Computed values

added iridium atom in sp²-hybridized amorphous BN, q = -1, EF = Eg/2 above the VBM, average of the lowest-energy sites of all cells by r2SCAN+rVV10 on r2SCAN geometries (remark: not checked against measurements; the glass is a bond-switching model; the glass settled further in some cells) -> formation energy in the Ir-rich limit (bulk Ir reference) 2.30 eV, solution energy relative to a free iridium atom -5.28 eV
Ga-Zn-O in the amorphous phase (Ga:Zn at. ratio 1:2), O atom (of a hydroxyl; neighbours Ga at 1.88 Å (which has 4 O), Zn at 1.98 Å (4 O), Zn at 2.24 Å (5 O); H at 1.003 Å; 1.0 Å from the defect) at interstitial H (charge +1; as a hydroxyl; nearest metals Ga at 2.4 Å, Zn at 2.5 Å, Zn at 2.5 Å, Zn at 2.6 Å and Zn at 2.8 Å), broadening of 1 eV, energy axis shifted so the ZnO peak matches experiment by r2SCAN with half a core hole (remark: such values missed their lab check; a learned potential made the glass; includes a lasting rearrangement of the glass) -> O K-edge onset energy (σ = 0.25 Mb) 534.34 eV, O K-edge XAS centroid (528–548 eV) 540.40 eV, O K-edge NEXAFS peak position (1st of 2) 537.1 eV, O K-edge absorption peak energy (2nd of 2 peaks) 540.9 eV
Sn on Si's site near the interface of SiO2 on Si0.75Ge0.25(001) strained to Si, 1.1 Å into the amorphous SiO2 from interface 1, at a site bonded to 4 O, Fermi level at the VBM of Si0.75Ge0.25, against grey Sn and Si by HISS (remark: one site in one model; a hybrid's energy for a metal is a doubtful reference; not checked against measurements) -> ΔEf, charge state 0 4.52 eV, ΔEf, charge state -1 6.67 eV, ΔEf, charge state -2 7.67 eV
wurtzite GaN (P63mc), Sc on Ga's site next to interstitial Be, charge +2, Cs symmetry, local vibrational mode: the highest of 7, mainly a stretch of N-Be by r2SCAN meta-GGA -> harm. freq. 912 1/cm, ν̃_harm (¹⁴N → ¹⁵N at an N 1.63 Å from the defect Be) 905 1/cm
Re_Ru in a-Ru72B28, site average by PBEsol on r2SCAN geometries (remark: not checked against measurements; a learned potential made the glass) -> ΔE_sub, reference: bulk Re, bulk Ru -0.11 eV
Si–N bond rupture upon H3PO4 attack on the silicon nitride model compound Si(NH2)2(OH)-NHSiH3 in aqueous media, 1 further explicit water, etchant at 1 mol/L, associative path by ωB97M-V/C-PCM//B3LYP-D4 (remark: this method missed its lab check; the change with temperature is unreliable; probably overstates the barrier, as another protonated group would leave first; ωB97M-V's Si-N barriers are far below those from measured etch rates) -> common logarithm of the transition-state theory (TST) rate per bond per second in 1 molar etchant at 80 °C 8.0, common logarithm of the transition-state theory (TST) rate per bond per second in 1 molar etchant at 160 °C 7.6
Ta in place of one N atom 0.8 Å below the N-terminated ε-TaN(10-11) surface, Ta relaxes off the site by rev-vdW-DF2 (remark: this method missed its lab check on pure metals) -> E_subst(Ta_N) relative to Ta(s) and NH3(g) − 3/2 H2 3.13 eV
monoclinic ZrO2 (P21/c), Ge on Zr's site next to Mg on Zr's site, charge -1, spin 1/2, about C1 symmetry, nucleus: Zr with 7 O at 2.01 to 2.33 Å, 2.16 Å from the atom with the most spin by HSE06 hybrid DFT (remark: this charge is never the stable one; the isotropic part is numerically unsure by about 3 MHz; the isotropic part lacks core polarization) -> zirconium-91 principal hyperfine coupling (smallest in magnitude) 12.6 MHz, ⁹¹Zr principal hyperfine coupling constant of intermediate magnitude 14.3 MHz, ⁹¹Zr hyperfine interaction tensor eigenvalue of greatest magnitude 14.7 MHz
indium gallium zinc oxide (P2/m), silicon–vacancy complex (Si_{Ga}–v_{In}), with an ordered cation distribution, In sublattice site surrounded by 6 O at 2.19 Å on average, net spin moment 1 μB when the charge is -1 and 0 μB when it is -2 by HISS (remark: this method missed its lab check) -> (-/2-) CTL above the VBM 1.83 eV, (-/2-) CTL below the CBM 2.22 eV
vapor-phase reaction of CoCl2(TMEDA) with AlH(CH3)2 to form CoHCl(TMEDA) and Al(CH3)2Cl, tmeda: tetramethylethylenediamine by ωB97M-V//ωB97X-D3(BJ) (remark: not checked against measurements) -> ΔH_rxn at 298 K 8.4 kJ mol⁻¹, ΔGr at 1 bar and 100 °C 4.0 kJ mol⁻¹, ΔGr at 1 bar and 200 °C 2.5 kJ mol⁻¹, ΔGr at 1 bar and 300 °C 0.8 kJ mol⁻¹, ΔGr at 1 bar and 400 °C -0.9 kJ mol⁻¹
(2×1)-reconstructed Si(100) surface with each dimer capped by one OH and one H and all OH on the same side of the row, band of the bend of OH bonded to Si (mixed with the Si-O stretch of OH bonded to Si; 3 modes per cell) at the reacting site before the step O-H* + HfCl4 → O-HfCl3* + HCl, 1.2 nm² per periodic cell by rev-vdW-DF2 (remark: not checked against measurements) -> infrared band strength per cell for out-of-plane polarisation 58 km/mol
single gold adatom at the B-type step edge, with its triangular microfacet, on zinc (0001) by transition-state theory on r2SCAN+rVV10 (remark: this method missed its lab check on barriers; the adatom is metastable, as it's lower once it enters or rearranges the surface; only a scale, as the barrier is under 3 kT) -> Γ_hop per path for step descent at 25 °C 1.4e+11 s⁻¹, Γ_hop per path for step descent at 100 °C 2.2e+11 s⁻¹, Γ_hop per path for step descent at 250 °C 3.7e+11 s⁻¹, Γ_hop per path for step descent at 400 °C 4.9e+11 s⁻¹
amorphous HfO2 film on amorphous SiO2, O atom (bonded to 3 Hf at 2.00 to 2.29 Å; 2.4 Å from the defect's centre; 1.7 Å into the amorphous HfO2 from the interface) at interstitial H (charge -1; 0.4 Å into the amorphous SiO2 from the interface) in a stack by r2SCAN ΔSCF on HSE06 geometries (remark: atoms' shifts narrowly missed their lab check; one small model of the interface; includes a wider rearrangement of the stack; not converged with the cell's size) -> O 1s CLS vs. mean BE inside defect-free a-HfO2 -0.78 eV
CoAl(110) slab with one Ir atom substituted at the Al site 4.1 Å below its Al/Co-terminated surface by r2SCAN+rVV10 on rescaled rev-vdW-DF2 geometries (remark: the same calculation in rev-vdW-DF2 missed its lab check on pure metals; the slab may have a lower magnetic state) -> substitutional energy of Ir at the Al site (μ_Ir and μ_Al from the pure solids) 2.69 eV
an extra Hf atom in amorphous Ni50Ta50, relaxed from the largest voids, mean over sites by r2SCAN meta-GGA (remark: this method missed its lab check; a learned potential made the glass; other atoms move most in some hops; single hops understate the barrier to diffusion) -> Em of the easiest single hop 1.79 eV
MgZnSe2 (P-4m2), potassium substituting for magnesium, ordered phase of the alloy by DD-RSH-CAM (remark: this charge state isn't settled) -> nearest-neighbor K-Se distance (charge state +3) 2.90 angstrom, off-center distance of the K dopant, charge state +3 1.41 angstrom, nearest-neighbor K-Se distance (charge state 0) 2.94 angstrom, off-center distance of the K dopant, charge state 0 0.47 angstrom, nearest-neighbor K-Se distance (charge state -1) 2.90 angstrom, off-center distance of the K dopant, charge state -1 0.18 angstrom
rutile titanium(IV) oxide (P42/mnm), tantalum substituting for titanium, net charge +1 e by r2SCAN meta-GGA (remark: such values missed their lab check, which had only other elements) -> average change in titanium 2p binding energy from its perfect-crystal value for 2 atoms 3.0 Å from the defect center (initial-state approximation) 0.01 eV, initial-state Ti 2p BE shift vs. pristine bulk (one atom, 4.6 Å from defect center) -0.03 eV
reaction AlCl* + H* → Al* + HCl* on Al-terminated D023-ZrAl3(110) by harmonic transition-state theory on rev-vdW-DF2 (remark: this method missed its lab check on barriers; only an estimate, as no saddle converged) -> common logarithm of the rate constant of the forward reaction in s⁻¹ per site, at 200 °C and unit coverages -5.3, common logarithm of the rate constant of the forward reaction in s⁻¹ per site, at 300 °C and unit coverages -2.0, common logarithm of the rate constant of the forward reaction in s⁻¹ per site, at 400 °C and unit coverages 0.4, log10(k_rev/s⁻¹) at 300 °C, per site at unit coverages 10.1
reaction Rh(acac)(CO)2* → Rh(acac)(CO)* + CO* on Rh(111) precovered with 7.6 CO per nm², 1.57 nm² cell, acac: acetylacetonate by harmonic transition-state theory on RPBE//rev-vdW-DF2 (remark: may be too fast, as any rise to the separated fragments isn't counted; the reactant is unbound in this method, so this means little) -> decadic logarithm of the forward rate coefficient in s⁻¹ at 200 °C 8.1, decadic logarithm of the forward rate coefficient in s⁻¹ at 300 °C 9.0, decadic logarithm of the forward rate coefficient in s⁻¹ at 400 °C 9.7
amorphous In2O3 (a-In2O3), In atom (bonded to 6 O at 2.09 to 2.51 Å), quenched structure 7, no defects by LAK on r2SCAN geometries (remark: such values missed their lab check, which had only other elements; a learned potential made the glass) -> ¹¹⁵In C_Q 281 MHz
the gas-phase ligand exchange SiH(N(CH3)2)3 + Zn(C2H5)2 → SiH(CH2CH3)(N(CH3)2)2 + Zn(N(CH3)2)(C2H5) by transition-state theory with Eckart tunneling on PW6B95-D3(BJ)//ωB97X-D3(BJ) (remark: not checked against measurements) -> log10(k∞/cm³ molecule⁻¹ s⁻¹) at 100 °C -28.8, log10(k∞/cm³ molecule⁻¹ s⁻¹) at 200 °C -26.4, log10(k∞/cm³ molecule⁻¹ s⁻¹) at 300 °C -24.7, log10(k∞/cm³ molecule⁻¹ s⁻¹) at 400 °C -23.6
zinc telluride (F-43m), sheared along [11-2] on (111), cell otherwise free to relax by r2SCAN meta-GGA -> energy increase ΔE relative to the unsheared crystal at 1.4% shear strain 0.3 meV atom⁻¹, energy increase ΔE relative to the unsheared crystal at 3.5% shear strain 2.1 meV atom⁻¹, energy increase ΔE relative to the unsheared crystal at 7% shear strain 8.1 meV atom⁻¹, energy increase ΔE relative to the unsheared crystal at 10.5% shear strain 17.5 meV atom⁻¹, energy increase ΔE relative to the unsheared crystal at 14% shear strain 29.8 meV atom⁻¹, energy increase ΔE relative to the unsheared crystal at 17.5% shear strain 44.6 meV atom⁻¹
(100) face of MgO with no preadsorbed species, etch step *Mg + *OH + HBr(g) → *Mg-Br + H2O(g) (HBr turning OH into H2O; once the site has reacted with 1 HBr), A_cell = 1.41 nm² by r2SCAN+rVV10 (remark: not checked against measurements; a barrierless path may exist; a higher saddle may lie on the way; includes a rearrangement after desorption) -> overall activation barrier including desorption (largest uphill energy difference from any state to a later one) 1.26 eV
gaseous IrO2Cl, name: chlorodioxoiridium by G0W0@ωB97X-D3(BJ)//ωB97X-D3(BJ) (remark: not checked against measurements) -> electron binding energy of occupied level 13, numbered downward from the highest with degenerate levels taken together 29.9 eV, electron binding energy of occupied level 14, numbered downward from the highest with degenerate levels taken together 31.4 eV